Al(CH3)3 adsorbed on Al/Rh-terminated RhAl(110) precovered with 7.9 CH3 per nm², 1.01 nm² cell | rev-vdW-DF2 (remark: an adsorbed state may be short-lived) | internal Al-C bond length of the adsorbate: 1.97 angstrom